First-principles data

1. Sr3CoRuO6 (space group C2/c), at 600 K: r2SCAN+U median heat-carrier MFP 9.0 nm, median vg of heat-carrying phonons 3.1 km/s, median phonon lifetime (heat-carrying modes) 2.5 ps
2. tetragonal IrNa4O4 (space group I4/m, #87), at 300 K: DFT (r2SCAN) lattice thermal conductivity along the a axis 4.8 W m-1 K-1, lattice thermal conductivity along the b axis 4.8 W m-1 K-1, κ_lat (c axis) 4.2 W m-1 K-1
3. rhombohedral AlNdO3 (space group R-3c, #167): DFT (r2SCAN) formation enthalpy -3.58 eV per atom; vs observed: formation enthalpy = -1794.1 kJ/mol (perovskite, 298 K)
4. rhombohedral KBe2BO3F2 (space group R-3c, #167), holes: r2SCAN with spin–orbit coupling (PF/τ)_max (300 K) 15 ×10¹⁰ W/(m K² s), (PF/τ)_max (600 K) 22 ×10¹⁰ W/(m K² s), (PF/τ)_max (900 K) 25 ×10¹⁰ W/(m K² s)
5. orthorhombic AuCdCsS2 (space group Cmme, #67): r2SCAN+rVV10 formation enthalpy -0.88 eV per atom
6. monoclinic Ge2SiSe4 (space group P2_1/c, #14): r2SCAN+rVV10 and r2SCAN conduction-band Fröhlich electron–phonon coupling constant 1.80, conduction-band polaron binding energy 35 meV, polaron effective mass m*p (electron) 0.99 m_e, Fröhlich α (holes) 1.67, polaron binding energy Ep (holes) 33 meV, effective mass of the hole polaron 0.96 m_e
7. orthorhombic ZnCaBaAs2 (space group Cmc2_1, #36): r2SCAN+rVV10 and r2SCAN conduction-band Fröhlich electron–phonon coupling constant 0.714, conduction-band polaron binding energy 17 meV, polaron effective mass m*p (electron) 0.36 m_e, Fröhlich α (holes) 0.774, polaron binding energy Ep (holes) 19 meV, effective mass of the hole polaron 0.48 m_e
8. monoclinic ZrHfO4 (space group P2_1/c, #14), at 600 K: DFT (r2SCAN) median heat-carrier MFP 13 nm, median vg of heat-carrying phonons 3.4 km/s, median phonon lifetime (heat-carrying modes) 4.2 ps